Formula; Case; Method; Remark; Result
Ni(dmap)2 adsorbed on Ni(111); dmap: 1-dimethylamino-2-propoxide; rev-vdW-DF2; -; "shortest Ni-Ni bond length at the adsorbate/surface interface 2.47 Å; shortest O–Ni bond length between adsorbate and surface 1.97 Å; longest C–C bond in the adsorbed species 1.53 Å; d_Ni–O of the adsorbed species 1.89 Å; d_C–O of the adsorbed species 1.44 Å; d_Ni–N of the adsorbed species 2.30 Å"
bis(N,N'-diisopropylacetamidinato)nickel adsorbed on bare NiSi(010), in the setting Pnma, whose b is the shortest axis; coverage 0.44 per nm², intact; r2SCAN+rVV10; "partly dissociated, with a bond stretched by over 18%; the thin slab distorts; the surface is metastable, as it has a lower form"; "shortest Ni–Ni adsorbate–surface bond 2.79 Å; shortest bond from adsorbate Ni to surface Si 2.44 Å; shortest bond from adsorbate N to surface Si 1.85 Å; maximum change in Ni–N bond length upon adsorption 0.672 Å; maximum change in C–N bond length upon adsorption 0.116 Å; largest change in C-C bond length on adsorption -0.015 Å"
Ni(CH2CHCH) on Al/Ni-terminated NiAl(110) with 6.4 preadsorbed Al(CH3) per nm²; lateral cell area: 0.94 nm²; rev-vdW-DF2; "the layer rearranges into a higher form than its reference, and a lower one may exist; an adsorbed state may be short-lived"; "shortest Ni-Ni bond length at the adsorbate/surface interface 2.41 Å; shortest Ni–Al bond length between adsorbate and surface 2.52 Å; shortest C–Ni bond length between adsorbate and surface 2.07 Å; shortest C–Al bond length between adsorbate and surface 2.09 Å; max. Ni-C bond length (adsorbate) 2.26 Å; max. C-H bond length (adsorbate) 1.10 Å"